First-principles data

Mg2Zn2SSe3 (P3m1), +1% biaxial strain in the (0001) plane | PBE0@PBE | calculated band gap E<sub>g</sub>: 3.62 eV
cubic tripotassium bismuthide (#225), -1% uniaxial deformation along [110] | rev-vdW-DF2 | calculated band gap E<sub>g</sub>: 0.21 eV